Au2MgSn [Fm-3m] by DFT-PBEsol => wavenumber of the lowest-lying optical phonon at the Brillouin zone centre (negative if imaginary) 61.93 cm⁻¹
PtSe4Sn [Imma] by DFT-PBEsol => ΔE_f -0.38 eV/atom
Ag2BiCl6K [R-3] by DFT-r2SCAN => low-frequency dielectric constant 9.2
H6IrLa [R-3m], -1.2% biaxial strain parallel to (11-20) by DFT-r2SCAN => a 4.640 Å, unit cell dimension c 11.78 Å, ρ_calc 7.581 g/cm3, ⟨d_NN⟩ 1.765 Å, minimum first-shell coordination distance d_min of H 1.652 Å, maximum distance from H to its first-shell neighbors 1.652 Å
ordered Mg0.5Cd0.25Hg0.25Te [I-4] by BEEF-vdW => incompressibility 32 GPa
IrPt5Si3 [Amm2] by DFT-PBEsol => ΔE_f -0.62 eV/atom
I3K2Rb [P-3m1] by DFT-PBEsol => ΔE_f -1.63 eV/atom
B4N2PAs [P3m1], at 3 GPa by rSCAN => calculated band gap 0.00 eV